3R-MoSe$_{2}$
functional: GFN1-xTB (tight binding)
remark: doubtful: it relaxed to a cell whose proportions differ from the given one's by over 8%
volume: 20.2 Å³/atom

ordered Sn$_{0.4375}$Si$_{0.5625}$ (R3m)
functional: r2SCAN
volume: 26.1 Å³/atom

RuCoNiAl$_{3}$ (P4mm), (110)-plane biaxial strain: +1%
functional: r2SCAN
density of states within about 0.2 eV of the Fermi level: 0.349 states/eV per atom
energy relative to the unstrained cell: 3.129 meV/atom
mean in-plane stress, positive in tension: 4.034 GPa

1T-HfSe2 (P-3m1), at 3 GPa
functional: HSE06+D3(BJ)
volume: 22.0 Å³/atom

ordered AgGaS$_{1.5}$Te$_{0.5}$ (C2), (001)-plane biaxial strain: +3%
functional: HSE06
calculated band gap: 1.72 eV

AuGaSe$_{2}$O$_{8}$ (C2/m)
functional: r2SCAN
volume: 15.2 Å³/atom

CsNaK4I6 (C2/m)
functional: PET-OMAD-S+D3(BJ) (machine-learned potential)
formation energy: -1.72 eV/atom

AgInSe$_{2}$O$_{8}$ (C2/m)
functional: HSE06
formation energy: -0.83 eV/atom

Ruddlesden-Popper K$_{3}$Zn$_{2}$F$_{7}$, (100)-plane biaxial strain: +1.6%
functional: PBEsol
remark: without LO-TO splitting
highest zone-center phonon: 432 cm-1

Y$_{2}$ScZrP$_{4}$ (P2/m)
functional: PBEsol
remark: without LO-TO splitting
highest zone-center phonon: 345 cm-1

Ca$_{3}$Cd$_{2}$ (P$\bar{3}$m1)
functional: PET-MAD-S 1.6 (machine-learned potential)
remark: without LO-TO splitting
highest zone-center phonon: 175 cm-1

PbAt2 (P63mc)
functional: LDA+SOC
electron effective mass: 0.09 m_e

Zr$_{2}$AuCu (P4/mmm)
functional: PBEsol
density: 10.16 g/cm³
mean distance to the nearest neighbour: 2.843 Å
lattice constant a: 3.362 Å
lattice constant c: 6.402 Å
mean distance from the Cu site to its 12 nearest neighbours: 2.973 Å

Au$_{7}$Ga (Fm$\bar{3}$m)
functional: PET-OMat-S (machine-learned potential)
bulk modulus: 123 GPa

Sc$_{3}$Ni$_{6}$ZnIn$_{2}$ (Immm)
functional: PBEsol
remark: doubtful: the average over energy may be far from the value at the Fermi level itself, and can even change the other way
density of states within about 0.4 eV of the Fermi level: 0.668 states/eV per atom

HfO2 (Pca21), -1% uniaxial strain along [010]
functional: r2SCAN
remark: without LO-TO splitting
highest zone-center phonon: 761 cm-1
observed: unstrained HfO2 (monoclinic, P21/c): highest zone-centre phonon 774 cm⁻¹ (highest Raman-active mode, Raman spectroscopy)